Simulation summary

r²SCANh run on TaNbO₅ [Cc] finished: ε_s = 32.9
PBEsol run on MgTi₂WN₄ [P6₃/mmc] finished: cell volume per atom = 9.6 Å^3/atom
r²SCAN run on MgCoIrS₄ [Imma] finished: theoretical band gap E_g = 0.61 eV
HSE06 run on Al6TeO12 [P-1] finished: theoretical E_gap with SO coupling = 4.47 eV, density = 4.28 g/cm³, energy above the lowest-energy combination of other phases = 35 meV atom⁻¹